{"formula": "sulvanite Cu3VS4", "sg": "P-43m", "xc": "DD-r2SCANH with spin-orbit coupling", "Eg^dir − Eg (DD-r2SCANH) [eV]": 0.38}
{"formula": "Cu3S3Sb", "sg": "R-3", "xc": "DD-r2SCANH with spin-orbit coupling", "Eg^dir − Eg (DD-r2SCANH) [eV]": 0.57}